Computed values

According to harmonic transition-state theory on r2SCAN+rVV10//rev-vdW-DF2, the elementary step CH₂CCC* + O* → CHCCC* + OH* on Ru(0001) (remark: the same calculation in rev-vdW-DF2 missed its lab check on barriers) has a log10(k_f/s⁻¹) at 200 °C, per site at unit coverages of -4.2, a log10(k_f/s⁻¹) at 300 °C, per site at unit coverages of -1.0, a log10(k_f/s⁻¹) at 400 °C, per site at unit coverages of 1.2 and a log10 of the reverse rate constant in s⁻¹ at 300 °C, per site at unit coverages of 3.3.

At the harmonic transition-state theory on r2SCAN+rVV10//rev-vdW-DF2 level, the reaction BCl* + H* → HCl* + B* on Rh(111) (remark: the same calculation in rev-vdW-DF2 missed its lab check on barriers; the slab's lower magnetic state isn't used) shows a log10(k_f/s⁻¹) at 200 °C, per site at unit coverages of -9.9, a log10(k_f/s⁻¹) at 300 °C, per site at unit coverages of -5.8, a log10(k_f/s⁻¹) at 400 °C, per site at unit coverages of -3.0 and a log10 of the reverse rate constant in s⁻¹ at 300 °C, per site at unit coverages of 8.4.

According to HSE06 on r2SCAN+rVV10 geometries, w-AlN:La with La at 16.7% of cation sites (-2% biaxially strained (0001) film, disorder represented by a single Al₄₀La₈N₄₈ SQS, concerted polarization flip through the flat-layered hexagonal structure) has a calculated band-gap energy (at the transition state) of 2.6 eV.

At the r2SCAN level, the (310) twin boundary in monoclinic HfO2 (remark: not checked against measurements; a lower structure may exist) shows a work of separation of the interface of 2.76 J/m^2.

At the r2SCAN+rVV10 level, an MFM capacitor at V = 0 (film: Pca21 Hf₀.₅Zr₀.₅O₂ (001), both electrodes: Mo (110)) (8 cation planes thick, ordered alloy, bcc Mo strained to fit the film, abrupt single-domain model, polarization counted from cubic fluorite, with Nb in place of all the outermost cations and 1/2 O added for each outermost cation at its top interface, polarized away from the top interface, planes counted from the interface that the polarization points away from) (remark: not checked against measurements) shows an average atoms-in-molecules (AIM) charge per cation in cation layer 7 of 2.66 e and an average atoms-in-molecules (AIM) charge per cation in cation layer 8 of 2.28 e.

According to LAK on r2SCAN geometries, a Zn atom (neighbours O at 1.91, 1.97, 1.97 and 2.07 Å; nearest metal Zn at 2.78 Å; 2.85 Å from the defect) at interstitial H (charge 0; as H on metal; nearest metals Zn at 1.7 Å, In at 2.0 Å, Zn at 2.8 Å, Zn at 2.9 Å and Zn at 3.0 Å) in amorphous phase of In-Ga-Zn-O with 2:1:3 cation stoichiometry (remark: a learned potential made the glass; the structure isn't a minimum in HSE06; this form is never the stable one in HSE06) has a site-projected s spin magnetisation (PAW sphere) of -0.002 electrons, a n_p↑ − n_p↓ within the atomic PAW sphere of -0.002 electrons and a d-projected spin population within the atomic PAW sphere of 0.001 electrons.

At the r2SCAN level, an O atom (neighbours Zn at 1.97 Å (which has 3 O), In at 2.12 Å (5 O), Zn at 2.14 Å (5 O), Zn at 2.14 Å (4 O); 2.59 Å from the defect) at interstitial H (charge 0; as H on metal; nearest metals Zn at 1.7 Å, Zn at 1.7 Å, In at 3.0 Å, Ga at 3.3 Å and Zn at 3.7 Å) in amorphous phase of In-Ga-Zn-O with 5:1:6 cation stoichiometry (remark: a learned potential made the glass; the structure isn't a minimum in HSE06; this form is never the stable one in HSE06) shows a site-projected s spin magnetisation (PAW sphere) of 0.004 electrons and a n_p↑ − n_p↓ within the atomic PAW sphere of 0.128 electrons.

According to ωB97X-D3(BJ), gaseous SnMe2(vinyl) (name: dimethyl(vinyl)tin) has a shortest distance from the central tin atom to a ligand carbon atom of 2.132 angstrom, a largest Sn–C separation between centre and ligand of 2.150 angstrom, a minimum C-Sn-C angle of 106 deg and a maximum bond angle θ(C-Sn-C) of 109 deg.

According to harmonic transition-state theory on optB88-vdW//rev-vdW-DF2, SiClI₃(ads) → SiI₃(ads) + Cl(ads) on Si-terminated PtSi(011) (axes b < a < c) (remark: the same calculation in rev-vdW-DF2 missed its lab check on barriers; the path may rise further; it probably has a faster way to split; only an estimate, as no saddle converged) has a base-10 logarithm of the reactive sticking coefficient at 300 °C of 0.0.

According to transition-state theory on optB88-vdW//r2SCAN+rVV10, bis(ethylcyclopentadienyl)ruthenium adsorbed on a full inhibitor layer of ethanol (bound by EtOH → C2H5O* + ½ H2; 6.7 per nm²) on clean TiN(100) (at a gas pressure of 10 Pa, in a 1.78 nm² simulation cell) (remark: not checked against measurements; with estimated vibrations) has a log10 of the equilibrium site occupancy (fraction of sites) by the intact molecule at 250 °C, neglecting reactions of -7.3.

According to ωB97X-D3(BJ), gaseous GaF3(OMe2)⁺ (doublet, in loosely held pieces, cation of: (dimethyl ether)trifluorogallium) has a zero-point energy of 2.289 eV.

At the r2SCAN+rVV10 level, MeSH adsorbed on amorphous SiO2 with 2.1 OSiMe3 and 2.1 OH per nm² (intact molecule, surface coverage 0.69 nm^-2) (remark: distant slab atoms move, so it may depend on the cell's size; one small patch, and a learned potential made the glass; the surface is metastable, as it has a lower form) shows a Bader net charge on the adsorbed molecule or its fragments of 0.05 e and a vacuum level shift ΔE_vac due to adsorption of -0.14 eV.